DFT results

- CdI2-type vanadium dibromide (P-3m1, No. 164), two-dimensional crystal, 2-layer-thick film: LDA (remark: not the ground state) largest spin moment on one atom 2.529 μB
- Ga$_3$In$_2$P$_4$Sb (P1, No. 1), neutral missing In atom (site 1 of 2), 30-atom supercell: AM05 largest spin moment on one atom 0.280 μB
- (110)-oriented Cu$_2$LaF$_6$ surface (C2/m, No. 12), 11.1-Å-thick slab: HSE largest spin moment on one atom 0.474 μB
- VTi$_2$ScO$_6$ (R3, No. 146): HSE (remark: doubtful) largest spin moment on one atom 2.441 μB
- (0001)-oriented neptunium(III) iodide surface (P6$_3$/m, No. 176), 6.8-Å-thick slab: GGA-PBEsol (remark: not the ground state) largest spin moment on one atom 4.019 μB
- Mg$_{15}$PTe$_{16}$ (R3m, No. 160): GGA-PBEsol largest spin moment on one atom 0.433 μB
- MnB2GeO6 (R-3): r2SCAN+rVV10 largest spin moment on one atom 4.454 μB
- (11-20)-oriented VLa$_2$MgO$_6$ surface (R-3, No. 148), 11.1-Å-thick slab: HSE (remark: doubtful: the result may have an error that comes from the set-up or the analysis) largest spin moment on one atom 0.814 μB
- GdSeO3Cl (Pnma): GGA-PBEsol largest spin moment on one atom 6.848 μB
- TaCoBaO$_5$ (C2/c, No. 15): r2SCAN+rVV10 largest spin moment on one atom 2.880 μB
- NiMnLa$_2$O$_6$ (P2$_1$/c, No. 14): r2SCAN+rVV10 largest spin moment on one atom 2.760 μB; vs experiment: NiMnLa2O6 (double perovskite): ordered moment = 3 μB (ceramic, for Mn, neutron diffraction)
- Rh$_2$Sc$_7$Se$_2$, (010)-oriented film, approximately 14 Å thick, indexed in the ordered unit cell, with Co on the outermost Rh sites: r²SCAN largest spin moment on one atom 0.512 μB
- Gd$_2$BaO$_4$ (Fd-3m, No. 227): r²SCAN largest spin moment on one atom 6.922 μB
- (100)-oriented triiron aluminide surface (I4/mmm, No. 139), 4.0-Å-thick slab: HSE largest spin moment on one atom 3.118 μB
- (11-20)-oriented AlPrH$_6$ surface (R-3m, No. 166), 6.3-Å-thick slab: r²SCAN largest spin moment on one atom 1.844 μB
- (11-20)-oriented CrMgRbBr$_6$ surface (P312, No. 149), 6.6-Å-thick slab: r2SCAN+rVV10 largest spin moment on one atom 2.870 μB